CH2OH* → CH2* + OH* on the Si-terminated (10-11) surface of hexagonal MoSi2 was studied in harmonic transition-state theory on optB88-vdW//rev-vdW-DF2 (remark: the same calculation in rev-vdW-DF2 missed its lab check on barriers), where its log10 of the backward rate constant in s⁻¹ (300 °C, per site at unit coverages) equals -6.9.
Within harmonic transition-state theory on rev-vdW-DF2, the elementary step *HCN → *CN + *H on the Si/Ti-terminated (131) facet of TiSi2 (C54 structure, a < b < c) (remark: this method missed its lab check on barriers) is found to have a log10 of the backward rate constant in s⁻¹ (300 °C, per site at unit coverages) of 8.4 and a log10 of the reaction probability per collision from the gas (300 °C) of 0.0.